Simulation summary

According to PBEsol, 3-atom Mg cluster on the clean buckled-dimer Si(100)-p(2×2) surface (lowest-energy structure found, unreacted with the surface) (remark: the same calculation in r2SCAN+rVV10 missed its lab check; a cluster fell apart in this method; the heaped form may be barely stable, or a saddle) has an E_f/atom, referenced to the bulk metal of -0.16 eV and a cluster binding energy per atom with respect to atoms in vacuum (> 0 if bound) of 1.87 eV.